DFT (r2SCAN) run on α-molybdenum disilicide(110) (I4/mmm, #139) finished: surface energy = 2.30 J/m²
DFT (r2SCAN) run on orthorhombic GaO5ScSi (Pnma, #62) finished: theoretical least direct gap = 4.55 eV
DFT (r2SCAN) run on B31 nickel monosilicide(011), NM calculation finished: work function = 4.79 eV; vs experimental value: NiSi (Pnma): work function = 4.82 eV
r2SCAN+rVV10 run on trigonal bismuth platinum sulfide BiPtS3 (P3, #143) finished: magnetic moment = 0.00 μB per atom
DFT (r2SCAN) run on cubic Nb6NiCu intermetallic (Pm-3, #200), (111)-oriented surface finished: surface energy = 2.30 J/m²
DFT (r2SCAN) run on Zr3WOs3Si2 (P-62m) finished: magnetic moment = 0.00 μB per atom
DFT (r2SCAN) run on orthorhombic Fe6CoRh4Ga intermetallic (Pmmm, #47) finished: volume = 12.9 Å³ per atom
DFT (r2SCAN) run on monoclinic lithium silver fluoride LiAg2F6 (Pc, #7) (remark: the magnetic order is undecided) finished: magnetic moment = 0.00 μB per atom
DFT (r2SCAN) run on hexagonal COSc2 (P63mc, #186) finished: density = 3.63 g/cm³, cohesive energy = 6.66 eV/atom
DFT (r2SCAN) run on monoclinic NiPSb (Cc, #9) finished: volume = 18.9 Å³ per atom
DFT (r2SCAN) run on cubic cesium monoxide (Cs2O) (Fm-3m, #225) finished: magnetic moment = 0.00 μB per atom
DFT (r2SCAN) run on triclinic tantalum niobium oxide Ta2NbO8 (P-1, #2) finished: bulk modulus = 191 GPa
r2SCAN+rVV10 run on triclinic palladium copper antimonide PdCu2Sb2 (P1, #1) finished: density = 8.67 g/cm³, energy above competing phases = 49 meV/atom, cohesive energy = 3.82 eV/atom, states at Fermi level = 0.29 per eV per atom
rev-vdW-DF2 run on triclinic AlCu5La12S28Si3 (P1, #1) finished: theoretical band gap = 1.81 eV
r2SCAN+rVV10 run on tetragonal CO4Zr3 (P42/mmc, #131) finished: volume = 13.0 Å³ per atom
DFT (r2SCAN) run on hexagonal vanadium osmium iridium boride V9Os3Ir2B22 (P-6m2, #187), NM calculation finished: volume = 8.7 Å³ per atom
r2SCAN+U run on cubic copper hafnium oxide Cu6HfO8 (Fm-3m, #225) finished: density = 5.90 g/cm³
DFT (r2SCAN) run on CaCl2F8 (P4/mcc) finished: shear modulus = 17 GPa, Young's modulus = 39 GPa
DFT (r2SCAN) run on rhombohedral F6OSi2 (R-3, #148) finished: formation energy = -3.32 eV per atom
DFT (r2SCAN) run on orthorhombic tungsten diboride (WB2) (Pnma, #62) finished: shear modulus = 217.2 GPa, Young's modulus = 521 GPa
r2SCAN+DMFT at 600 K with a fixed double counting run on HfCr6Te (P4/mmm), double counting: fixed, bands: r2scan, kelvin: 600 finished: magnetic ions' share of the states at the poorer edge of the gap by DMFT, taken as 0 if there is no gap or a wide band sets it = 0.00 %, mean lasting moment of the Cr atoms by DMFT = 0.38 μB
r2SCAN+U run on Ca2MnWO6 (P21/c) finished: volume = 12.0 Å³ per atom
r2SCAN+rVV10 run on CuAuO(SeO3) (P21/c) finished: volume = 13.6 Å³ per atom
r2SCAN+U run on trigonal cobalt manganese scandium oxide CoMnSc2O6 (P31m, #157) finished: volume = 10.8 Å³ per atom
hybrid DFT (HSE06) run on tetragonal BaCa2F4HMnP (P4/nmm, #129) finished: theoretical least direct gap = 1.61 eV
DFT (r2SCAN) run on Na2BaMgI6 (R3) finished: density = 3.97 g/cm³, energy above competing phases = 59 meV/atom, cohesive energy = 2.87 eV/atom
DFT (r2SCAN) run on cubic germanium oxide (GeO2) (Pa-3, #205) finished: bulk modulus = 281 GPa; vs experimental value: GeO2 (amorphous): bulk modulus = 23 GPa
r2SCAN+D4 run on rhombohedral sulphur (S) (R-3, #148), (13-41)-oriented surface finished: surface energy = 0.16 J/m²
DFT (r2SCAN) run on WRe3C4 (P-6m2) finished: magnetic moment = 0.00 μB per atom
r2SCAN+rVV10 run on AgBi2GaO5 (P21/c) finished: volume = 14.9 Å³ per atom
hybrid DFT (HSE06) run on Cs4CI3 (R-3m) finished: theoretical band gap = 3.28 eV
r2SCAN+rVV10 run on orthorhombic ordered Mg0.4Cd0.6S (Imm2, #44) finished: density = 3.78 g/cm³, energy above competing phases = 25 meV/atom, cohesive energy = 3.43 eV/atom